CaGaAlTe4 in P4/nbm was studied in DFT (PBEsol), where its hole mass (harmonic mean over directions) equals 0.258 m_e, its shear modulus (Hill average) equals 17.19 GPa, its Young's modulus (Hill average) equals 43.46 GPa, its elastic constant C11 equals 42.32 GPa and its elastic constant C12 equals 25.61 GPa.
Within MVS, LuNbO4 in P21/c is found to have a hole mass (harmonic mean over directions) of 0.948 m_e.
S4 Se2 Sn3 in Cm was studied in rVV10, where its hole mass (harmonic mean over directions) equals 1.083 m_e, its shear modulus (Hill average) equals 19.17 GPa, its Young's modulus (Hill average) equals 48.75 GPa and its Poisson's ratio (Hill average) equals 0.271.
BaSr2Bi2 in P-3m1 was studied in DFT (r2SCAN) (remark: doubtful: two programs disagree under PBEsol), where its hole mass (harmonic mean over directions) equals 0.417 m_e.